Computed values

Crystal	Symmetry	System	Functional	Remark	Result	experimental value
Ta$_{2}$O$_{5}$	Cmmm	(110) facet, 7.4 Å thick film	DFT-PBEsol	-	specific surface energy 0.67 J/m^2	-
SnO2	-	(100) film, about 11 Å thick	DFT-PBE	-	valence band maximum below the vacuum level 7.24 eV	-
YSc$_{2}$Al$_{3}$N$_{6}$	C2/m	neutral Y-on-Sc antisite, 36-atom simulation cell	DFT-r2SCAN	-	calculated maximum gap around the Fermi energy 1.421 eV; calculated ε(lowest unoccupied) − ε(highest occupied) 1.421 eV	-
Ru	-	slab model of the (0001) surface, about 8 Å thick, with cobalt in place of the outermost ruthenium	vdW-DF	-	DOS near E$_{F}$ (about ±0.2 eV) 1.369 states/eV per atom; spin polarisation in the vicinity of the Fermi level -34.60 %; largest local spin magnetic moment μ$_{spin}$ 1.547 Bohr magnetons	-
Hf$_{3}$CN$_{2}$	P6$_{3}$22	Se-for-N substitution (site 1 of 2), 25% Se substitution	DFT (LDA)	-	DOS near E$_{F}$ (about ±0.4 eV) 0.244 states/eV per atom	-
B2NP	R3m	(11-20) surface, 7.2 Å film	optB88-vdW	-	electron affinity 4.96 eV	-
PtS$_{2}$	P-3m1	isolated sheet, 2 ML	PBE+D3(BJ)	-	cleavage energy E$_{cl}$ 0.62 J/m^2	-
LiNbO3-type MnSnO$_{3}$	-	-	PET-OMat-S (machine-learned potential)	not the ground state	stiffness matrix element C44 72.02 GPa; highest Γ-point phonon frequency of the simulation cell 628.0 cm-1; VRH Poisson's ratio 0.300; polycrystalline P-wave velocity 6.400 km s⁻¹; v$_{t}$ (polycrystal) 3.422 km s⁻¹; Debye characteristic temperature from elastic data 492.9 K	-
TiSn3S7Se	Cm	sheet, 2 layers	DFT-PBEsol	doubtful	valence band maximum below the vacuum level 6.51 eV	-
β-Ge$_{3}$N$_{4}$	P6$_{3}$/m	(0001) facet, 7.7 Å thick film	HSE06@PBE	-	electron affinity 4.87 eV	-
CrFeCoSi	F-43m	(110) surface, 8.0 Å film	revPBE	doubtful: it includes the strain energy of another functional's geometry	specific surface energy 2.23 J/m^2	-
wurtzite SiC	-	(10-10) facet, 16.1-Å-thick slab passivated with hydrogen	DFT-PBE	-	calculated smallest direct gap 2.886 eV	bulk SiC (3C, F-43m): smallest direct gap 6.0 eV (298 K)